PBEsol on HSE06 geometries predicts that the Ba-Zr pair (BaHf–ZrHf) in monoclinic hafnium oxide (P2₁/c) (charge -1, spin 1/2, about C1 symmetry, nucleus: Hf with 7 O at 2.00 to 2.74 Å, 2.74 Å from the atom with the most spin) (remark: this charge is never the stable one) has a spin-up minus spin-down electron count in the atom's Voronoi cell of -0.006 electrons.
HSE gives the Y-H pair (Y_{Zr}–Hᵢ) in baddeleyite (zirconia) (charge -1, spin 1/2, about C1 symmetry, nucleus: Zr with 7 O at 2.03 to 2.29 Å, 3.32 Å from the atom with the most spin) (remark: this charge is never the stable one) a spin-up minus spin-down electron count in the atom's Voronoi cell of 0.045 electrons, a s-orbital spin population in the atom's PAW sphere of 0.003 electrons and a d-orbital spin population in the atom's PAW sphere of 0.030 electrons.
DD-PBE0 on HSE06 geometries gives Ga-site Mo (MoGa) in beta-gallium oxide (C2/m) (charge +1, spin 1, on the Ga site with 6 O at a mean 2.00 Å, about C1 symmetry, nucleus: Mo with 6 O at 1.94 to 2.11 Å, part of the defect and with the most spin) a spin-up minus spin-down electron count in the atom's Voronoi cell of 1.627 electrons.
r2SCAN on HSE06 geometries predicts that Ti-site Co (CoTi) in antiferrodistortive strontium titanate (charge -1, spin 2, about C1 symmetry, nucleus: Co with 6 O at 1.85 to 2.03 Å, part of the defect and with the most spin) (remark: the ground state is unsure; some of the distortion may be the host's own) has a spin-up minus spin-down electron count in the atom's Voronoi cell of 3.048 electrons.
r2SCAN on HSE06 geometries gives Ru on Ga's site in zinc-blende GaP (F-43m) (charge -1, spin 1, about C3v symmetry, nucleus: P with 4 Ga at 2.35 to 2.37 Å, 5.95 Å from the atom with the most spin, mean of 6 alike) (remark: the ground state is unsure) a spin-up minus spin-down electron count in the atom's Voronoi cell of 0.025 electrons.
PBEsol on HSE06 geometries predicts that the Al-Li pair (Al_{Si}–Liᵢ) in α-quartz silica (charge +1, spin 1/2, about C1 symmetry, nucleus: Si with 4 O at 1.59 to 1.69 Å, 1.69 Å from the atom with the most spin) (remark: HSE06, which gave the structure, may spread the hole too far) has a spin-up minus spin-down electron count in the atom's Voronoi cell of -0.009 electrons.
r2SCAN on HSE06 geometries gives Nb on Si's site in 4H-SiC (P63mc) (4H polytype, charge 0, spin 1/2, on the quasi-cubic site of Si, about C1 symmetry, nucleus: Si with 4 C at 1.86 to 1.91 Å, 3.03 Å from the atom with the most spin) (remark: not fully relaxed) a spin-up minus spin-down electron count in the atom's Voronoi cell of 0.016 electrons.
DD-PBE0 on HSE06 geometries gives the Ge-H pair (Ge_{Y}–Hᵢ) in cubic yttrium oxide (charge -1, spin 1/2, on the Y site with 6 O at a mean 2.28 Å, about C1 symmetry, nucleus: Y with 6 O at 2.13 to 2.37 Å, 3.42 Å from the atom with the most spin) (remark: this charge is never the stable one) a spin-up minus spin-down electron count in the atom's Voronoi cell of 0.038 electrons.
HSE gives the Al-Ti pair (AlHf–TiHf) in ordered Hf₀.₅Zr₀.₅O₂ (Pc) (polar orthorhombic phase, Hf and Zr in alternate (001) planes, charge 0, spin 1/2, about C1 symmetry, nucleus: Hf with 7 O at 2.05 to 2.30 Å, 3.61 Å from the atom with the most spin) (remark: a lower, rearranged state exists) a spin-up minus spin-down electron count in the atom's Voronoi cell of 0.000 electrons.
HSE predicts that Si on Al's site next to interstitial N in wurtzite AlN (P63mc) (charge +1, spin 1/2, about Cs symmetry, nucleus: Al with 5 N at 1.90 to 2.17 Å, 2.17 Å from the atom with the most spin) has a spin-up minus spin-down electron count in the atom's Voronoi cell of -0.003 electrons, a s-orbital spin population in the atom's PAW sphere of -0.001 electrons, a spin-up minus spin-down p occupation in the atom's PAW sphere of -0.002 electrons and a d-orbital spin population in the atom's PAW sphere of -0.001 electrons.
r2SCAN on HSE06 geometries gives the Be–vacancy pair (BeC–VC) in cubic carbon (Fd-3m) (charge -1, spin 1/2, about Cs symmetry, nucleus: C with 3 C at 1.50 to 1.53 Å and 1 Be at 1.81 Å, 2.97 Å from the atom with the most spin, mean of 2 alike) a spin-up minus spin-down electron count in the atom's Voronoi cell of -0.028 electrons.
DD-PBE0 on HSE06 geometries gives the In-H pair (In_{Sn}–Hᵢ) in rutile tin dioxide (charge +1, spin 1/2, about C1 symmetry, nucleus: Sn with 6 O at 2.01 to 2.18 Å, 2.18 Å from the atom with the most spin) a spin-up minus spin-down electron count in the atom's Voronoi cell of -0.006 electrons.
DD-PBE0 on HSE06 geometries gives the Ga-Te pair (GaSi–TeSi) in silicon (charge 0, spin 1/2, about C3v symmetry, nucleus: Si with 4 Si at 2.35 to 2.36 Å, 5.77 Å from the atom with the most spin, mean of 3 alike) (remark: the cell is far too small for this state; sensitive to the k-mesh) a spin-up minus spin-down electron count in the atom's Voronoi cell of 0.004 electrons.
DD-PBE0 on HSE06 geometries gives Ti in an interstitial position (Tiᵢ) in gallium arsenide (charge +1, spin 3/2, about Td symmetry, nucleus: Ga with 4 As at 2.45 to 2.46 Å, 6.21 Å from the atom with the most spin, mean of 12 alike) a spin-up minus spin-down electron count in the atom's Voronoi cell of 0.002 electrons.
r2SCAN on HSE06 geometries predicts that vanadium in an interstitial position in zinc-blende Si₀.₅Ge₀.₅ (an ordered alloy, charge +1, spin 2, about Td symmetry, nucleus: Ge with 4 Si at 2.40 Å, 6.21 Å from the atom with the most spin, mean of 24 alike) (remark: the ground state is unsure; a mean over unlike nuclei or directions) has a spin-up minus spin-down electron count in the atom's Voronoi cell of 0.005 electrons.
r2SCAN on HSE06 geometries gives the Al-Ti pair (AlSi–TiHf) in tetragonal hafnium silicate (I4₁/amd) (charge 0, spin 1/2, about Cs symmetry, nucleus: Al with 4 O at 1.70 to 1.83 Å, part of the defect, 1.83 Å from the atom with the most spin) a spin-up minus spin-down electron count in the atom's Voronoi cell of -0.007 electrons.